First-principles data

Compound & Space group & Method & Width of hyperbolic range [eV] & Mean interband ε2 from 800 to 2500 nm \\
\hline
PuMn2 & R-3m, #166 & r2SCAN & 0.00 & 51 \\